LDA run on Mg4CuGaO6 (P2/m, no. 10) finished: E_f = -2.52 eV atom⁻¹
LAK run on NiAg7 (Cmmm, no. 65) (remark: doubtful: it includes the strain energy of another functional's geometry) finished: E_f = 0.16 eV atom⁻¹
rSCAN run on LaRhSi3 (I4mm) (remark: doubtful: it includes the strain energy of another functional's geometry) finished: E_f = -0.86 eV atom⁻¹
LDA run on Sn3GeO4 (C2/m) (remark: doubtful: it includes the strain energy of another functional's geometry) finished: E_f = -1.38 eV atom⁻¹
PBEsol run on Rb2Zn3GeAs4 (C222, no. 21) finished: E_f = -0.30 eV atom⁻¹
PBE run on Zr2GeSiO8 (I-4, no. 82) (remark: doubtful: it includes the strain energy of another functional's geometry) finished: E_f = -2.78 eV atom⁻¹
optB88-vdW run on W2Se3Te (C2/m, no. 12) finished: E_f = -0.38 eV atom⁻¹
PBE run on HfMnPt (P-62c, no. 190) finished: E_f = -0.55 eV atom⁻¹
r2SCAN run on wurtzite SiGe (P6_3mc, no. 186) finished: E_f = 0.03 eV atom⁻¹
PBE run on GeHf2N4 (Pm) (remark: doubtful: it includes the strain energy of another functional's geometry) finished: E_f = -0.97 eV atom⁻¹
MACE-MPA-0+D3(BJ) (machine-learned potential) run on InGaAl2Sb4 (P-42m, no. 111) finished: E_f = -0.08 eV atom⁻¹
MACE-MPA-0+D3(BJ) (machine-learned potential) run on PbSrHf2O6 (Pmm2, no. 25) finished: E_f = -3.20 eV atom⁻¹
rVV10 run on AuCu2Pt (F-43m, no. 216) finished: E_f = 0.02 eV atom⁻¹
PBE+D3(BJ) run on TiSnP2I2 (Pm) finished: E_f = -0.39 eV atom⁻¹
PET-OMAD-S+D3(BJ) (machine-learned potential) run on In2Al3P5 (Imm2) finished: E_f = -0.36 eV atom⁻¹
LDA run on Pb2ZrSnO6 (P4/mmm, no. 123) finished: E_f = -2.20 eV atom⁻¹
PBEsol run on Ag2GeS3 (Cmc21) finished: E_f = -0.23 eV atom⁻¹; vs expt.: formation enthalpy -198 kJ/mol (298 K, EMF)
SCAN run on InGaAsSb (Pmm2, no. 25) finished: E_f = -0.21 eV atom⁻¹
r2SCAN run on WMoS2Se2 (P-6m2, no. 187) (remark: doubtful: it includes the strain energy of another functional's geometry) finished: E_f = -0.79 eV atom⁻¹
PBE run on CaPCl (I4mm, no. 107) (remark: doubtful: it includes the strain energy of another functional's geometry) finished: E_f = -0.86 eV atom⁻¹
PET-OMat-S (machine-learned potential) run on Cd5SeTe4 (C2/m, no. 12) finished: E_f = -0.32 eV atom⁻¹
PBEsol run on FeCoSi4 (R-3m, no. 166) (remark: doubtful: it includes the strain energy of another functional's geometry) finished: E_f = -0.48 eV atom⁻¹
LDA run on η-Cu2In (P6_3/mmc, no. 194) (remark: doubtful: it includes the strain energy of another functional's geometry) finished: E_f = 0.08 eV atom⁻¹; vs expt.: formation enthalpy -24 kJ/mol, or -0.0829 eV/atom (η)
r2SCAN+D3(BJ) run on GeSn4C (Imm2, no. 44) (remark: doubtful: it includes the strain energy of another functional's geometry) finished: E_f = 0.52 eV atom⁻¹
PBE run on lead dibromide (PbBr2), 2D slab finished: E_f = -1.04 eV atom⁻¹
SevenNet-l3i5 (machine-learned potential) run on Na3AgO3 (P4_2/mnm, no. 136) finished: E_f = -0.99 eV atom⁻¹
PET-OMat-S (machine-learned potential) run on TaNbNi6 (P4/mmm, no. 123) finished: E_f = -0.17 eV atom⁻¹
PBEsol run on Nb3AsP2 (Cm), Cm order with 42% unlike pairs finished: E_f = -0.99 eV atom⁻¹
PBEsol run on cubic inverse perovskite Ca3SiO finished: E_f = -1.56 eV atom⁻¹
PET-OMat-S (machine-learned potential) run on PtPd2NiSi4 (Pm) finished: E_f = -0.53 eV atom⁻¹
PBEsol run on MnPtPdNi (Pmmm, no. 47) finished: E_f = -0.18 eV atom⁻¹
PBEsol run on In2GaAlS6 (P-6m2, no. 187) finished: E_f = -0.64 eV atom⁻¹